DFT results

Q: What does PBEsol give for a neutral phosphorus antisite on the arsenic site (P_As) (site 1 of 5) in Ga6PAs5 [P3m1, trigonal] (36-atom simulation cell)?
A: The calculated largest gap near E_F is 0.576 eV and the calculated occupied-unoccupied gap is 0.576 eV.

Experimentally, K (Im-3m) has a = 5.321 Å (cI2, 298 K).
Task: estimate the PBEsol result for body-centered cubic K (remark: doubtful).
Answer: cell parameter a 5.212 Å, average nearest-neighbor distance 4.513 Å and mean separation ⟨d⟩ between potassium and its 8 closest neighbors 4.513 Å

Task: estimate the PBEsol result for the (111) Cs2SnCl6 surface [Fm-3m, cubic] (11.5 Å thick film).
Answer: E_vac − E_CBM 4.4 eV

Q: What does PBE give for the (010) Na2MnCl4 surface [Pbam, orthorhombic] (12.0 Å thick film)?
A: The largest local spin magnetic moment μ_spin is 4.462 μ_B.

Q: What does SevenNet-0+D3(BJ) (machine-learned potential) give for a neutral N vacancy in AgNO2 [Imm2] (32-atom cell, from the pure elements)?
A: The energy of formation is 1.2 eV.

Q: What does PBEsol give for HfZrTi2O8 [Amm2, orthorhombic]?
A: The density is 6.615 g/cm^3, the average nearest-neighbor distance is 1.980 Å, the cell parameter a is 3.476 Å, the unit cell dimension b is 6.947 Å, the c-axis lattice parameter is 10.26 Å and the mean separation ⟨d⟩ between zirconium and its 4 closest neighbors is 2.016 Å.

Q: What does MACE-MPA-0+D3(BJ) (machine-learned potential) give for La2YLuO6 [P3m1]?
A: The formation energy per atom is -3.7 eV per atom.

Q: What does PBE give for the (001) MnP-type IrSi surface (12.5 Å thick film) (remark: doubtful: it includes the strain energy of another functional's geometry)?
A: The surface energy γ is 2.4 J/m2.